Simulation summary

compound  space group  case  theory  result
SnCdMg₃O₆  R3m, rhombohedral  -  DFT (PBEsol)  volume 13 Å³ per atom
NiFe₃  R3̄m, rhombohedral  -  r2SCAN meta-GGA  volume 11 Å³ per atom
Cu₃Cr  Pmmn, orthorhombic  (001) biaxial strain, ε = -1%  PET-OMat-S (machine-learned potential)  energy relative to the unstrained cell 1.598 meV/atom; mean in-plane stress, positive in tension -2.032 GPa
ZnIrLaCa  Amm2, orthorhombic  -1.5% uniaxial deformation along [001]  HSEsol+SOC  density of states within about 0.2 eV of the Fermi level 0.521 states/eV per atom; mean Fermi velocity 4.063 10⁵ m/s; energy relative to the unstrained cell 1.071 meV/atom; uniaxial stress, positive in tension -0.924 GPa